Calculated properties

Within DFT-LDA, a two-dimensional crystal of IrRhAs₂I₂ (remark: doubtful: it includes the strain energy of another functional's geometry) is found to have an E_mix (reference: RhAsI and IrAsI sheets of the same type) of -5.971 meV atom⁻¹.